Calculated properties

ordered NbSe₀.₇₅S₁.₂₅ [P3m1, No. 156] by HISS → density of states within about 0.4 eV of the Fermi level 0.430 states/eV per atom
Sc₂Ta₂BC₂ [P1, No. 1] by r²SCAN → density of states within about 0.4 eV of the Fermi level 0.362 states/eV per atom
CaCoNiSi₂ [P4₂/mmc, No. 131] by r²SCAN → density of states within about 0.4 eV of the Fermi level 0.613 states/eV per atom, energy relative to the I-4m2 order -1.392 meV/atom
V₃Ti₂Se₇Te₃ [P3m1, No. 156], at the lattice parameters of Hf₃Ti₂Se₇Te₃ by rev-vdW-DF2 → density of states within about 0.4 eV of the Fermi level 0.730 states/eV per atom, spin polarisation near the Fermi level 55.62 %, largest spin moment on one atom 1.387 μB
Mg2AgAu3Zn10 [Cm] by HSE → density of states within about 0.4 eV of the Fermi level 0.236 states/eV per atom
Ca₃Hf₂Te₇ [I4/mmm, No. 139] by BLYP → density of states within about 0.4 eV of the Fermi level 0.248 states/eV per atom
Sc8TeO3 [I4mm] by GGA-PBEsol → density of states within about 0.4 eV of the Fermi level 0.937 states/eV per atom
Cu₉Zn₂ [C2/m, No. 12] by r2SCAN+rVV10 → density of states within about 0.4 eV of the Fermi level 0.281 states/eV per atom
Al₄PNSb₂ [I-42m, No. 121] by TASK → density of states within about 0.4 eV of the Fermi level 0.065 states/eV per atom
Al₆PSb₅ [Pmmm, No. 47], at 6 GPa by GGA-PBEsol → density of states within about 0.4 eV of the Fermi level 0.458 states/eV per atom
NiIr₂Cu₂₁ [P2/m, No. 10] by r²SCAN → density of states within about 0.4 eV of the Fermi level 0.497 states/eV per atom
HfZr2NbTe8 [C2/m] by MS-B86bl → density of states within about 0.4 eV of the Fermi level 0.443 states/eV per atom